Formula	Symmetry	Method	Volume [Å³/atom]
AlPSe2S2	#16	r2SCAN+rVV10	27.1